Calculated properties

- Mg₃CdZn₁₂Te₁₆ (magnesium cadmium zinc telluride) (I4̄m2): HSEsol calculated electronic band gap 2.28 eV
- Co₇NiSi₁₆ (cobalt nickel silicide) (Fm3̄m), carbon at an interstitial site (Cᵢ): DFT (PBEsol) (remark: with one Co atom pushed out of its site) binding energy of an extra carbon atom to the host lattice -2.92 eV, ΔV_rel(C_i) 6.5 Å³
- Sr₃Ga₂O₆ (strontium gallium oxide) (I4/mmm): HSE06 with spin-orbit coupling where it matters, over all directions conduction-band effective mass 0.41 m_e
- Zn₃Ti₂O₇ (zinc titanium oxide) (Cmc2₁): DFT (r2SCAN) bulk modulus B0 171 GPa
- Cu3Te2Se (Imm2): r2SCAN+rVV10 ΔEf -0.08 eV/atom
- Cu₂LiPSe₄ (I4̄2m): hybrid DFT (HSE06) calculated electronic band gap 1.87 eV
- Lu₂MoO₆ (lutetium molybdenum oxide) (C2/c): hybrid DFT (HSE06) net magnetic moment μ 0.00 μ_B/atom
- zircon-type hafnium silicate: a fit to the RPA's screening (on r2SCAN's bands) range-separation parameter 1.49 Å⁻¹
- Rb2LiVO4 (Cmc21): DFT (r2SCAN) net magnetic moment μ 0.00 μ_B/atom
- MnCu47Sn16 (Cm): DFT (r2SCAN) (remark: the magnetic order is undecided) maximum local magnetic moment 3.83 μB, saturation magnetisation μ_0M_s 0.05 T, abs(P(EF)) 2 %, energy by which FM order is favored over the best competing order 1 meV per magnetic atom
- Fe₆Ti₄O₁₅ (iron titanium oxide) (P1̄): r2SCAN+U (remark: the magnetic order is undecided) net magnetic moment μ 0.64 μ_B/atom
- Li-Pd-Al compound LiPdAl₂ (Fm3̄m), (110) face: DFT (PBEsol) surface formation energy 1.24 J/m^2
- Y₄Ge₃ (yttrium germanide) (I4̄3d): r2SCAN+rVV10 bulk modulus B0 74 GPa
- ZnV₇₂Ge₂₃N₂₄ (Fmm2): DFT (r2SCAN) (remark: the magnetic order is undecided) net magnetic moment μ 0.01 μ_B/atom
- Ni₂Ta₉S₆ (nickel tantalum sulfide) (P6̄2m), (213̄0) face, non-spin-polarized: DFT (r2SCAN) surface formation energy 1.50 J/m^2
- monoclinic BiSrO₃: DFT (r2SCAN) surface V_O formation energy 0.67 eV